Computed values

Q: What does r2SCAN meta-GGA give for Pb₂Ti₃O₈ in R-3m?
A: The density ρ is 6.04 g/cc, the ΔE vs. competing phases is 69 meV/atom and the atomization energy per atom is 5.92 eV/atom.

Q: What does G0W0@r²SCAN give for CaBiSbO₆ in P312?
A: The calculated G0W0 band gap is 3.77 eV.

Q: What does a learned potential, on slabs that it relaxed and DFT didn't give for TaS in P-6m2 (face: (0 0 1))?
A: The area-weighted surface energy of the Wulff shape (MLIP-relaxed slabs, no DFT relaxation) is 1.24 J/m2, the Wulff area fraction of the main facet family from slabs relaxed with a machine-learning potential but not with DFT is 43 %, the Wulff shape flatness (MLIP-relaxed slabs, no DFT relaxation) is 1.3, the equilibrium morphology elongation (slabs optimised with an ML potential, not with DFT) is 1, the Wulff shape sphericity (MLIP-relaxed slabs, no DFT relaxation) is 0.95 and the {001} contribution to the surface area of the equilibrium crystal shape (ECS), from slabs optimized with an ML potential rather than DFT is 23 %.

Task: estimate the r2SCAN meta-GGA result for Hf₂RuPdAs₂ in I-42d.
Answer: G-modulus 54 GPa and Young's modulus E 146 GPa